Calculated properties

Task: estimate the TASK result for trigonal BaMgPH [P3m1] (remark: doubtful).
Answer: electron effective mass 0.51 m₀

Q: What does DFT-PBEsol give for monoclinic Cd₂Mg₄S₂Te₃Se [Cm]?
A: The electron effective mass is 0.14 m₀.